Simulation summary

When trigonal MnHfSb₂ (space group No. 164) is calculated with r²SCAN, the longitudinal wave speed cL in a polycrystal is 3.810 km/s, the shear sound speed (polycrystalline) is 2.224 km/s and the Debye temperature ΘD from the average sound velocity is 256.6 K.

When orthorhombic MnAu₅ (space group No. 65) is calculated with r²SCAN, the longitudinal wave speed cL in a polycrystal is 3.208 km/s, the shear sound speed (polycrystalline) is 1.157 km/s and the Debye temperature ΘD from the average sound velocity is 151.5 K.

We ran MACE-MPA-0 (machine-learned potential) on cubic SrAlBr₆ (space group No. 225) and found that its longitudinal wave speed cL in a polycrystal is 3.028 km/s, its shear sound speed (polycrystalline) is 1.436 km/s and its Debye temperature ΘD from the average sound velocity is 136.5 K.

We ran MACE-MPA-0 (machine-learned potential) on K2TaRuO6 (space group Fm-3m) (remark: not the ground state) and found that its longitudinal wave speed cL in a polycrystal is 6.844 km/s, its shear sound speed (polycrystalline) is 3.781 km/s and its Debye temperature ΘD from the average sound velocity is 538.1 K.

We ran GFN1-xTB (tight binding) on cubic Rh₇Zn (space group No. 225) and found that its longitudinal wave speed cL in a polycrystal is 4.986 km/s, its shear sound speed (polycrystalline) is 2.744 km/s and its Debye temperature ΘD from the average sound velocity is 377.4 K.

We ran MACE-MPA-0 (machine-learned potential) on TiP (space group Fm-3m) (on the lattice of ScP) and found that its longitudinal wave speed cL in a polycrystal is 5.619 km/s, its shear sound speed (polycrystalline) is 3.746 km/s and its Debye temperature ΘD from the average sound velocity is 459.0 K.

As measured, unstrained ZrMo2 (C15 Laves, Fd-3m) has a longitudinal speed of sound of 5733 m/s (polycrystal, sample with 5% Mo, 0.7% porosity, ultrasonic pulse-echo) and a transverse speed of sound of 2762 m/s (polycrystal, sample with 5% Mo, 0.7% porosity, ultrasonic pulse-echo). We ran MACE-MPA-0 (machine-learned potential) on cubic ZrMo₂ (space group No. 227) (constrained to the ZrCo₂ lattice) and found that its longitudinal wave speed cL in a polycrystal is 7.084 km/s, its shear sound speed (polycrystalline) is 3.041 km/s and its Debye temperature ΘD from the average sound velocity is 425.6 K.

We ran GGA-PBEsol on orthorhombic Ca₃PSb (space group No. 59) and found that its longitudinal wave speed cL in a polycrystal is 5.030 km/s, its shear sound speed (polycrystalline) is 2.933 km/s and its Debye temperature ΘD from the average sound velocity is 318.2 K.

When tetragonal MnFe₂Ni (space group No. 123) is calculated with GGA-PBEsol (remark: doubtful), the longitudinal wave speed cL in a polycrystal is 6.525 km/s, the shear sound speed (polycrystalline) is 3.777 km/s and the Debye temperature ΘD from the average sound velocity is 570.0 K.

When Y4NO3 (space group Pm-3m) is calculated with SevenNet-l3i5 (machine-learned potential), the longitudinal wave speed cL in a polycrystal is 6.850 km/s, the shear sound speed (polycrystalline) is 3.534 km/s and the Debye temperature ΘD from the average sound velocity is 485.6 K.

We ran r²SCAN on hexagonal Co₄PtCu (space group No. 174) and found that its longitudinal wave speed cL in a polycrystal is 5.152 km/s, its shear sound speed (polycrystalline) is 2.498 km/s and its Debye temperature ΘD from the average sound velocity is 367.6 K.

When orthorhombic MnCoB₂ (space group No. 26) (under an applied pressure of 6 GPa) is calculated with r²SCAN, the longitudinal wave speed cL in a polycrystal is 8.449 km/s, the shear sound speed (polycrystalline) is 4.829 km/s and the Debye temperature ΘD from the average sound velocity is 803.9 K.

When orthorhombic Ba₂PtCu (space group No. 38) is calculated with GGA-PBEsol, the longitudinal wave speed cL in a polycrystal is 2.628 km/s, the shear sound speed (polycrystalline) is 1.414 km/s and the Debye temperature ΘD from the average sound velocity is 152.9 K.

When cubic Ru₆PtPd (space group No. 225) is calculated with PET-OMat-S (machine-learned potential), the longitudinal wave speed cL in a polycrystal is 6.098 km/s, the shear sound speed (polycrystalline) is 3.536 km/s and the Debye temperature ΘD from the average sound velocity is 483.3 K.

We ran PET-OMAD-S (machine-learned potential) on cubic MgBe₃Se₄ (space group No. 215) and found that its longitudinal wave speed cL in a polycrystal is 5.323 km/s, its shear sound speed (polycrystalline) is 2.952 km/s and its Debye temperature ΘD from the average sound velocity is 366.5 K.

When K2NbRuO6 (space group Fm-3m) is calculated with MACE-MPA-0 (machine-learned potential), the longitudinal wave speed cL in a polycrystal is 7.464 km/s, the shear sound speed (polycrystalline) is 4.144 km/s and the Debye temperature ΘD from the average sound velocity is 587.6 K.